DFT results

* adsorbate-free Co (0001) facet, surface Co atom (bonded to 9 Co, and to 2 C and Mo of the adsorbate; 0.2 Å above the adsorbate-free surface's top heavy atom) beside intact adsorbed Mo(CO)6, surface concentration Γ = 1.19 nm⁻²: RPBE ΔSCF on r2SCAN+rVV10 geometries (remark: its lab check passed, but had no case like this; at best metastable, as a reacted form is lower; about the mean of a spin-split line) Co 2p3/2 binding energy shift relative to the substrate peak -0.08 eV